- MgZn3Se4 in #215, silver dopant on a zinc site (Ag_Zn), ordered phase of the alloy: r2SCAN QTAIM charge of the Ag atom with the defect in the -1 charge state 0.29 e